Q: What does harmonic transition-state theory on optB88-vdW//rev-vdW-DF2 give for the reaction NH3* → NH2* + H* on Mo(321) precovered with 3.0 (CH3)3CN per nm² (1.67 nm² cell) (remark: the same calculation in rev-vdW-DF2 missed its lab check on clean surfaces' barriers; the layer has a lower arrangement that the search missed; counts from the reactant's rearranged layer; the top may be too high, as its layer is in a higher form than the reactant's; the search may have missed a lower arrangement of the layer)?
A: The log10 of the reverse rate constant in s⁻¹ at 300 °C, per site at unit coverages is -5.4.

Task: estimate the harmonic transition-state theory on RPBE//rev-vdW-DF2 result for the reaction Ru(EtCp)2* → Ru(cyclo[C(CH2CH2)CHCHCHCH])(EtCp)* + H* on Ru(10-11) (remark: an adsorbate's ring lies on the surface, and has nearly left its metal).
Answer: log10 of the reverse rate constant in s⁻¹ at 300 °C, per site at unit coverages -9.9

Q: What does harmonic transition-state theory on r2SCAN+rVV10//rev-vdW-DF2 give for the reaction AlH(hfac)* → Al(hfac)* + H* on Ir(111) (hfac: hexafluoroacetylacetonate) (remark: the same calculation in rev-vdW-DF2 missed its lab check on barriers; no saddle was found on the path)?
A: The log10 of the reverse rate constant in s⁻¹ at 300 °C, per site at unit coverages is 13.1.